Within r²SCAN, tetragonal AlCo6Si (space group P4/mmm, tetragonal) (species: Si) is found to have an energy given off on taking up solid Si of 0.96 eV per Si atom and a mass that the first step takes up as Si of 9.2 %.